{"formula": "alpha-AlF3", "sg": "R-3c", "xc": "r²SCAN+rVV10", "density [g/cm³]": 3.36, "energy above competing phases [meV/atom]": -3855, "cohesive energy [eV/atom]": 5.50, "measured": "density 3.1 g/cm³ (trigonal), cohesive energy 2067.5 kJ/mol (298 K, enthalpy of atomisation at 298.15 K)"}
{"formula": "Cd5In2Te8", "sg": "I-4m2", "xc": "r²SCAN+rVV10", "density [g/cm³]": 5.76, "energy above competing phases [meV/atom]": 7, "cohesive energy [eV/atom]": 2.62}